InFrS₂ (C2/c) by r2SCAN meta-GGA → V/N 36.4 Å³/atom
ordered AlAs₀.₂₅Sb₀.₇₅ (Amm2), at 1 GPa by DFT (PBEsol) → V/N 27.2 Å³/atom
Pd2Si3 (P63/mmc) by r2SCAN+rVV10 → V/N 15.6 Å³/atom
ZnGaInO₄ (R3m) by LC-ωPBE → V/N 11.4 Å³/atom
GaNbTaB (Cm) by HSE06 hybrid DFT → V/N 14.9 Å³/atom
ordered Ba₁.₅SrCa₀.₅SiCl₂ (C2) by DFT (PBEsol) (remark: doubtful: it relaxed to a cell whose proportions differ from the given one's by over 8%) → V/N 31.5 Å³/atom
VReP2 (P-3m1) by PET-OMat-S (machine-learned potential) → V/N 13.7 Å³/atom
CsCl-type AlPt by r2SCAN meta-GGA → V/N 14.4 Å³/atom
Ga2Al2P3Sb (C2) by GFN1-xTB (tight binding) → V/N 22.8 Å³/atom
Ru₇Ta (P-6m2) by optB86b-vdW → V/N 14.0 Å³/atom
Al2PAs (P3m1), +3% uniaxial strain along [0001] by GFN1-xTB (tight binding) → V/N 21.8 Å³/atom
ordered ZnS₀.₂₅Se₀.₇₅ (I-42m), +1% uniaxial strain along [001] by PET-MAD-S 1.6+D3(BJ) (machine-learned potential) → V/N 21.6 Å³/atom